DFT results

When rhombohedral V$_{4}$Ba$_{7}$O$_{17}$ (R-3m) is calculated with HSE, the computed least direct gap is 4.74 eV, the density is 4.68 g/cm³ and the energy above competing phases is 65 meV/atom.
When the (102) surface of tetragonal InBN$_{2}$ (I-42d) is calculated with r²SCAN, the surface energy is 1.29 J/m².
When Ba2NiPtO6 (R-3m) is calculated with r²SCAN+U, the formation energy is -1.79 eV per atom.
When tetragonal VTaO$_{4}$ (P-42$_{1}$m) is calculated with r²SCAN+rVV10, the largest atomic moment is 1.49 μB, the magnetisation is 0.00 T and the lead of parallel spins over the best other order is -3 meV per magnetic atom.
We ran r²SCAN on Zr5CuSn3 (P63/mcm) and found that its volume is 21.1 Å³ per atom.
We ran r²SCAN on hexagonal Al$_{3}$Ta$_{5}$C (P6$_{3}$/mcm) and found that its bulk modulus is 198 GPa.
When tetragonal TaZr$_{6}$GdO$_{16}$ (I-4m2) is calculated with r²SCAN, the formation energy is -3.65 eV per atom.
When the (10-11) surface of hexagonal GaHfPd$_{2}$ (P6$_{3}$/mmc) is calculated with GGA-PBEsol, the surface energy is 1.93 J/m².
When orthorhombic Ga$_{16}$Y$_{7}$Sb (Amm2) is calculated with r²SCAN, the volume is 21.1 Å³ per atom.
When monoclinic KC$_{2}$HO$_{2}$N$_{10}$·H$_{2}$O (P2$_{1}$/c) is calculated with r²SCAN, the density is 1.87 g/cm³, the energy above competing phases is 468 meV/atom and the cohesive energy is 4.29 eV/atom.
We ran r²SCAN on trigonal Bi$_{2}$Ba$_{2}$O$_{5}$ (P-3) and found that its formation energy is -2.02 eV per atom.
We ran GGA-PBEsol on hexagonal Cu$_{3}$Fe$_{2}$Ta (P6/mmm) and found that its computed band gap is 0.00 eV.
We ran r²SCAN on rhombohedral WMg$_{3}$O$_{6}$ (R-3) and found that its density is 5.38 g/cm³, its energy above competing phases is 33 meV/atom and its cohesive energy is 5.76 eV/atom.
We ran r²SCAN on the (21-30) surface of hexagonal AlScO$_{3}$ (P6$_{3}$/mmc) and found that its surface energy is 1.41 J/m².
When monoclinic CrAg$_{3}$F$_{6}$ (C2/c) is calculated with HSE, the computed band gap is 3.08 eV.
When hexagonal Ca$_{4}$Ba$_{3}$H$_{12}$BrCl (P-6) is calculated with r²SCAN, the volume is 16.3 Å³ per atom.
When the (10-10) surface of hexagonal InNiLa (P-62m) (spin-restricted) is calculated with r²SCAN, the surface energy is 1.15 J/m².
We ran r²SCAN on Mg3Pt5B2 (P4/mbm) and found that its formation energy is -0.61 eV per atom.
We ran r²SCAN on BiCuBr4 (I41/a) and found that its computed band gap is 1.46 eV.
We ran r²SCAN on tetragonal Al$_{10}$Sr$_{3}$Si$_{2}$ (I4/mmm) and found that its shear modulus is 34 GPa and its Young's modulus is 87 GPa.
We ran HSE on tetragonal AuPO$_{4}$ (P4/n) and found that its computed band gap is 3.31 eV.
When monoclinic Zr$_{3}$H$_{5}$ (C2/m) is calculated with r²SCAN, the density is 5.66 g/cm³, the energy above competing phases is 1 meV/atom, the cohesive energy is 4.19 eV/atom and the states at Fermi level is 0.24 per eV per atom.
We ran r²SCAN on the (0001) surface of Ta2Ag2Al2C (R-3m) and found that its adsorption energy of whole H2O in r2SCAN is -0.28 eV.
We ran r²SCAN on monoclinic V$_{8}$O$_{15}$ (C2/m) and found that its density is 4.25 g/cm³, its energy above competing phases is 93 meV/atom, its cohesive energy is 6.04 eV/atom and its states at Fermi level is 0.25 per eV per atom.
When orthorhombic SrLi$_{2}$Br$_{4}$ (Cmc2$_{1}$) is calculated with r²SCAN, the formation energy is -2.02 eV per atom.
When the (010) surface of monoclinic SnCd$_{14}$Te$_{16}$ (Cm) is calculated with r²SCAN+rVV10, the ionization energy is 5.31 eV.
We ran HSE on monoclinic TaHf$_{2}$O$_{5}$N (P2$_{1}$/c) and found that its computed band gap is 4.50 eV.
When rhombohedral YLa$_{3}$O$_{6}$ (R-3) is calculated with the study of doping limits (r²SCAN, against HSE06's band edges), the n-type doping limit below the conduction-band bottom is 0.13 eV and the p-type doping limit above the valence-band top is 0.76 eV.
When NbGaGe (P3212) is calculated with r²SCAN+rVV10, the formation energy is -0.32 eV per atom.
We ran r²SCAN on the (0001) surface of rhombohedral PdSe (R-3m) and found that its work function is 5.51 eV.
When orthorhombic Bi$_{7}$NiZr$_{3}$ (Pnma) is calculated with r²SCAN, the shear modulus is 43 GPa and the Young's modulus is 109 GPa.
We ran r²SCAN on rhombohedral CuSr$_{2}$O$_{2}$Cl (R-3m) and found that its density is 3.99 g/cm³, its energy above competing phases is -1 meV/atom and its cohesive energy is 4.80 eV/atom.